First-principles data

Task: estimate the PET-OMat-S (machine-learned potential) result for hawleyite (cadmium(II) sulfide) ([111] axis strained uniaxially by +0.75%).
Answer: strain energy 0.330 meV atom⁻¹ and uniaxial normal stress (compression negative) 0.530 GPa

Q: What does WC give for barium fluorogermanate (space group R-3m, #166) ((0001) in-plane biaxial strain of +1.6%)?
A: The strain energy is 2.276 meV atom⁻¹ and the average in-plane normal stress (+ tensile, − compressive) is 1.615 GPa.

Q: What does SevenNet-0 (machine-learned potential) give for HfWN2 (space group P-6m2, #187) ((0001) in-plane biaxial strain of -2.4%)?
A: The strain energy is 26.16 meV atom⁻¹ and the average in-plane normal stress (+ tensile, − compressive) is -19.58 GPa.

Task: estimate the PBEsol result for In3Ga3N4Sb2 (space group Cm, #8) ((100) in-plane biaxial strain of +3%) (remark: doubtful).
Answer: strain energy 11.82 meV atom⁻¹

Task: estimate the CHGNet 0.3.0+D3(BJ) (machine-learned potential) result for LaSi2NbO8 (space group I-4m2) (+2.4% biaxial strain in the (100) plane, other dimensions held).
Answer: strain energy 19.52 meV atom⁻¹ and average in-plane normal stress (+ tensile, − compressive) 10.23 GPa

Task: estimate the PBEsol result for ordered Ga0.5Al0.5Bi (space group P-4m2, #115) (under +4.5% shear between [100] and [001]).
Answer: strain energy 5.275 meV atom⁻¹ and σ_shear 1.188 GPa

Q: What does PBE+D3(BJ) give for Cd4Hg2SSe5 (space group P3m1) (+1.6% biaxial strain in the (11-20) plane)?
A: The strain energy is 2.527 meV atom⁻¹ and the average in-plane normal stress (+ tensile, − compressive) is 1.016 GPa.

Q: What does PBE+D3(BJ) give for ordered GaTe0.5Se0.5 (space group R3m, #160) (-2.25% biaxial (0001) strain at constant perpendicular cell length)?
A: The strain energy is 9.757 meV atom⁻¹ and the average in-plane normal stress (+ tensile, − compressive) is -2.540 GPa.

Task: estimate the PBE result for BaSrZr2O6 (space group Cmcm) (+1.6% biaxial strain in the (001) plane, other dimensions held).
Answer: strain energy 7.696 meV atom⁻¹ and average in-plane normal stress (+ tensile, − compressive) 5.240 GPa

Task: estimate the GFN1-xTB (tight binding) result for a sheet of WMoS4 (-1% biaxial strain in its plane).
Answer: strain energy 2.362 meV atom⁻¹ and mean in-plane stress (σxx + σyy)/2 (negative in compression) -1.281 N/m

Q: What does MEAM (force field) give for L10 iron platinum ((001) in-plane biaxial strain of -0.5%)?
A: The strain energy is 0.447 meV atom⁻¹ and the average in-plane normal stress (+ tensile, − compressive) is -1.091 GPa.

Task: estimate the PET-OMat-S (machine-learned potential) result for ScVAs2 (space group R-3m, #166) (+1.6% biaxial (0001) strain at constant perpendicular cell length).
Answer: strain energy 5.258 meV atom⁻¹ and average in-plane normal stress (+ tensile, − compressive) 2.795 GPa

Q: What does PBE give for LaYAl2O6 (space group R32, #155) (under +3.6% shear between [1-100] and [0001])?
A: The strain energy is 2.548 meV atom⁻¹ and the σ_shear is 3.235 GPa.

Q: What does SevenNet-l3i5 (machine-learned potential) give for ordered InAs0.5Sb0.5 (space group P3m1, #156) ((0001) in-plane biaxial strain of +3%)?
A: The strain energy is 12.72 meV atom⁻¹ and the average in-plane normal stress (+ tensile, − compressive) is 1.996 GPa.

Q: What does r2SCAN give for copper zinc tin sulphide (space group I-4, #82) ((001) in-plane biaxial strain of -1.6%)?
A: The strain energy is 2.969 meV atom⁻¹ and the average in-plane normal stress (+ tensile, − compressive) is -1.447 GPa.

Q: What does PBEsol give for Ba3In2O6 (space group I4/mmm) (-2.4% biaxial strain in the (100) plane)?
A: The strain energy is 8.614 meV atom⁻¹ and the average in-plane normal stress (+ tensile, − compressive) is -3.415 GPa.

Task: estimate the PW91 result for In6P3As2Sb (space group P3m1, #156) ((0001) in-plane biaxial strain of -1.5%).
Answer: strain energy 4.549 meV atom⁻¹ and average in-plane normal stress (+ tensile, − compressive) -1.725 GPa

Q: What does PBE+D3(BJ) give for delta-gallium monoselenide (space group P6_3mc, #186) (+4.5% biaxial (0001) strain at constant perpendicular cell length)?
A: The strain energy is 31.49 meV atom⁻¹ and the average in-plane normal stress (+ tensile, − compressive) is 4.292 GPa.

Q: What does PET-OMat-S (machine-learned potential) give for α-cesium fluorosulfinate ((001) in-plane biaxial strain of -3%)?
A: The strain energy is 3.308 meV atom⁻¹ and the average in-plane normal stress (+ tensile, − compressive) is -0.716 GPa.

Q: What does MACE-MPA-0 (machine-learned potential) give for a sheet of Bi2InSbTe6 (+1.5% biaxial strain in its plane)?
A: The strain energy is 2.880 meV atom⁻¹ and the mean in-plane stress (σxx + σyy)/2 (negative in compression) is 0.898 N/m.

Q: What does PBEsol give for cadmium metastannate (space group R32, #155) ([1-100] axis strained uniaxially by +0.75%)?
A: The strain energy is 0.262 meV atom⁻¹ and the uniaxial normal stress (compression negative) is 0.972 GPa.

Task: estimate the MACE-MPA-0 (machine-learned potential) result for Zn2GeSiN4 (space group P21) (-1% uniaxial strain along [100]).
Answer: strain energy 0.907 meV atom⁻¹ and uniaxial normal stress (compression negative) -2.584 GPa

Q: What does PBEsol give for NaZnP (space group P4/nmm) (+3% uniaxial strain along [001])?
A: The strain energy is 2.952 meV atom⁻¹ and the uniaxial normal stress (compression negative) is 1.833 GPa.

Task: estimate the r2SCAN result for CsRbZrF6 (space group P-3m1, #164) ([1-100] axis strained uniaxially by +0.75%).
Answer: strain energy 0.020 meV atom⁻¹ and uniaxial normal stress (compression negative) 0.251 GPa

Task: estimate the GFN1-xTB (tight binding) result for rock-salt TiC (space group Fm-3m) (+0.75% biaxial strain in the (001) plane).
Answer: strain energy 1.738 meV atom⁻¹ and average in-plane normal stress (+ tensile, − compressive) 3.603 GPa

Q: What does PET-MAD-S 1.6 (machine-learned potential) give for MgZn2O3 (space group Cmc2_1, #36) ((001) in-plane biaxial strain of -1.5%)?
A: The strain energy is 3.604 meV atom⁻¹ and the average in-plane normal stress (+ tensile, − compressive) is -3.354 GPa.

Task: estimate the LDA result for MoSSe (space group P-6m2, #187) ((0001) in-plane biaxial strain of -1%).
Answer: strain energy 3.202 meV atom⁻¹ and average in-plane normal stress (+ tensile, − compressive) -2.759 GPa

Q: What does PBEsol give for ordered Cd0.5Zn0.5O (space group P3m1, #156) ((10-10) in-plane biaxial strain of -0.75%)?
A: The strain energy is 0.765 meV atom⁻¹ and the average in-plane normal stress (+ tensile, − compressive) is -1.025 GPa.

Task: estimate the MACE-MPA-0 (machine-learned potential) result for ordered Sn0.2Ge0.4Si0.4 (space group Cm, #8) ((100) in-plane biaxial strain of -3%).
Answer: strain energy 17.42 meV atom⁻¹ and average in-plane normal stress (+ tensile, − compressive) -3.925 GPa

Q: What does PBE+D3(BJ) give for ordered WSe0.25S1.75 (space group R3m, #160) ((0001) in-plane biaxial strain of -0.5%)?
A: The strain energy is 0.809 meV atom⁻¹ and the average in-plane normal stress (+ tensile, − compressive) is -1.477 GPa.

Task: estimate the PBEsol result for rutile germanium oxide ([100] axis strained uniaxially by +1.6%).
Answer: strain energy 1.187 meV atom⁻¹ and uniaxial normal stress (compression negative) 2.909 GPa

Q: What does PET-OMat-S (machine-learned potential) give for NaLiO8Cl2 (space group Amm2, #38) (+2.4% biaxial (100) strain at constant perpendicular cell length)?
A: The strain energy is 1.711 meV atom⁻¹ and the average in-plane normal stress (+ tensile, − compressive) is 0.720 GPa.